First-principles data

crystal, symmetry, system, method, remark, result
Ir, Fm-3m, "H-O pair (interstitial H and O off-centre on a vacant Ir site), 108-site supercell, 2.06 Å apart, sharing no host neighbours, H beside 3 Ir, O beside 3 Ir", PBEsol on rescaled r2SCAN geometries, not checked against measurements; may include binding to the vacancy beside O, binding energy (positive if they attract) 0.880 eV
clean Cu(100), -, "ordered monolayer of the thiol C8H18S (R-SH → RS* + ½ H2, R = octyl)", BEEF-vdW on rev-vdW-DF2 geometries, "not checked against measurements; without the metal adatoms that real thiolates bind; a small difference, which magnifies errors", "reaction energy per added molecule (on going from 3.94 to 4.51 per nm², negative if favourable) -1.4 eV; reaction energy per added molecule (on going from 4.51 to 5.26 per nm², negative if favourable) -0.4 eV"
one Cl atom replacing one O atom in amorphous In-Ga-Zn oxide (In:Ga:Zn atomic ratio 2:2:1), -, "Fermi level at the conduction band edge, reference states ½Cl₂ and ½O₂, oxygen site with original nearest neighbors Ga (1.86 Å) and In (2.09, 2.23 Å)", r2SCAN, "a learned potential made the glass; not checked against measurements; one site in one model; in a larger cell the conduction band may take its electrons; the ion has left its site, so it's more like an interstitial near a neutral vacancy", formation energy (charge -1) 2.20 eV
the gas-phase dissociation Zn(allyl)Cl → Zn(allyl) + Cl, -, -, PBE0-D3(BJ)//ωB97X-D3(BJ), not checked against measurements, bond dissociation energy at 0 K 4.46 eV
Mo, Im-3m, "(100) surface, 15.8 Å slab, cut between atomic planes 1.58 Å apart, reconstructed in a cell of 4.46 × 4.46 Å, for the Mo atom 1.44 Å below the outermost atom", r2SCAN, r2SCAN probably overstates the clean faces' magnetism, Bader charge 0.06 e; shortest Mo-Mo distance 2.463 Å
step in which adsorbed CH₂CHC(C)O and adsorbed O react to give adsorbed CHCHC(C)O and adsorbed OH on Ru(101̄5), -, -, optB88-vdW//rev-vdW-DF2, the same calculation in rev-vdW-DF2 missed its lab check, activation barrier from the separately adsorbed reactants 1.80 eV
alpha-quartz GeO₂, P3₁21, Ru in an interstitial position (Ruᵢ), r2SCAN with HSE06 band edges, a lower state may be missing; a further charge may be stable; a charge may not be stable; the carriers may be the host's own, highest stable charge 5 e
one CO molecule on free-standing monolayer h-BN with a ten-atom hole (two fused rings) whose 8 rim atoms each carry one H, -, "the relaxed defect's two sides differ, and one is called the upper", HSE06-D3(BJ) on r2SCAN+rVV10 geometries, r2SCAN+rVV10 missed its lab check on the few such cases measured, "adsorption energy (in its physisorption well on the upper side, negative if bound) -0.148 eV"
B2 MgAu, Pm-3m, -, PBEsol, not checked against measurements, ballistic conductance per area (across the (001) plane) 0.830 ×10¹⁵ S/m²; ballistic conductance per area (across the (110) plane) 0.861 ×10¹⁵ S/m²; ballistic conductance per area (across the (111) plane) 0.906 ×10¹⁵ S/m²; ballistic conductance per area (mean over all planes) 0.863 ×10¹⁵ S/m²
BAs, F4̄3m, "APB on (110), laterally shifted from the ideal geometry, 3% out-of-plane compression, constant-stress work term included", r2SCAN, not checked against measurements, fault energy 314 mJ/m²
gas-phase reaction Mo(OH)4 → Mo(OH)3 + OH, -, -, r2SCAN-D4//PBE0-D3(BJ), not checked against measurements, bond dissociation enthalpy at 298 K 358.1 kJ/mol
low-density a-InGaZnO₄ (ρ = 5.53 g/cm³), -, "O atom (bonded to 1 In, 1 Ga and 1 Zn; to 1 In, 1 Ga and 2 Zn without the defect; 3.49 Å from the defect) at interstitial H (charge +1; as a hydroxyl; nearest metals Zn at 2.3 Å, Ga at 2.5 Å, In at 2.6 Å, Zn at 2.8 Å and In at 2.9 Å)", r2SCAN, "not checked against measurements; a learned potential made the glass; without the cell's charged background, about 0.2 eV higher per unit of positive charge; with the core hole its sign may differ", initial-state O 1s binding-energy shift (relative to its element's mean in the defect-free film) 0.01 eV; initial-state O 1s binding-energy shift (relative to the same atom without the defect) 0.01 eV